With r2SCAN+rVV10, we obtain for ZrTb3Rb3S8 in R-3m an E_form of -2.1 eV atom⁻¹.
With r²SCAN, we obtain for Nb2N in Pnnm an E_form of -1.0 eV atom⁻¹. As measured, Nb2N (hexagonal, P63/mmc) has a formation enthalpy of -0.8751 eV/atom.
With r²SCAN, we obtain for PuSrGe in P4/nmm an E_form of -0.6 eV atom⁻¹.
Calculations on BaLi2CsBr5 in P4/mmm with r2SCAN+rVV10 yield an E_form of -2.1 eV atom⁻¹.
With r²SCAN, we obtain for Os2NaF11 in I4/mcm an E_form of -2.2 eV atom⁻¹.
With r²SCAN, we obtain for FeMn3N3 in P6_3/mmc an E_form of -0.4 eV atom⁻¹.
Calculations on Li2TiTaIr2Ga2 in P-4m2 with r²SCAN yield an E_form of -0.7 eV atom⁻¹.
With r2SCAN+U, we obtain for InMnCsF6 in Imma an E_form of -3.0 eV atom⁻¹.